Simulation summary

K2SeBr6 (Fm-3m), -0.5% biaxial strain in the (001) plane by PBE0@PBE -> calculated lowest direct band-gap energy E_dir 3.665 eV
SnSrO3 (R-3) by GGA-PBEsol -> lowest Γ-point phonon frequency excluding acoustic modes (imaginary reported as negative) 131.1 cm⁻¹, mean clamped-ion dielectric constant 3.863, isotropically averaged refractive index n(λ → ∞) 1.966, refractive index difference n_e − n_o -0.093
MgCdSSe (R3m), +2.4% uniaxial strain along [0001] by GGA-PBEsol -> energy relative to the unstrained structure 2.759 meV/atom, σ (uniaxial, tension positive) 1.563 GPa
Sr2Rb2Cl3I3 (Pmmm) by GGA-PBE -> average volume per atom 45.4 A^3/atom
GeSb2Te4 (R3m) by rev-vdW-DF2 -> calculated bandgap 0.23 eV
Si5P6O25 (R-3), +2.4% biaxial strain in the (0001) plane by GGA-PBE -> perpendicular strain ε_⊥ along the (0001) normal -1.548 %
ordered Hf0.25Ti0.75Si (Pmm2) by GGA-PBEsol -> calculated bandgap 0.00 eV
Zn2CdMg2O5 (Imm2) by GGA-PBEsol -> average volume per atom 12.6 A^3/atom
Sc6Ni16Ge7 (Fm-3m) by GGA-PBE -> unit-cell edge length a 11.63 angstrom; vs experiment: a = 11.663 Å (Mg6Cu16Si7 type)
PdCo (Pm-3m) by MEAM (force field) -> energy difference ΔE with respect to the P3m1 phase -12.49 meV/atom
Hf2CaBaO6 (Pmm2), on the lattice of BaCaTi2O6 by GGA-PBE (remark: without LO-TO splitting) -> top zone-centre optical mode 923 cm⁻¹
Cr4FeMgO8 (Imm2), -0.75% uniaxial strain along [100] by GGA-PBE (remark: doubtful) -> average DOS within approximately ±0.4 eV of the Fermi level 0.213 states/eV per atom, spin polarization around the Fermi energy -99.18 %